First-principles data

Compound, Symmetry, Case, Method, Electron affinity [eV]
(100)-oriented HInO₂ surface, "Pmn2₁, No. 31", film thickness 5.0 Å, GGA-PBE, 4.7
ZnSe, -, "(110)-oriented slab, approx. thickness 10 Å, O instead of the outermost Se", revPBE, 4.5
(11-20)-oriented In₂TlP₃ surface, "P3m1, No. 156", film thickness 4.2 Å, GGA-PBE, 3.5
(0001)-oriented hexagonal-diamond Ge surface, -, "film thickness: 16.5 Å, termination: H", HSE03, 3.8
2H-WTe₂, -, "nanosheet, 2 ML", MS2, 3.7
InGa2ScN4, P3m1, "(11-20) surface, 8.4 Å film", HSE, 3.2
Ge₂Sb₂S₅, "P-3m1, No. 164", "nanosheet, layer number N = 1", DFT-LDA, 5.1
(11-20)-oriented CuCaP surface, "P6₃/mmc, No. 194", film thickness 4.0 Å, GGA-PBEsol, 2.9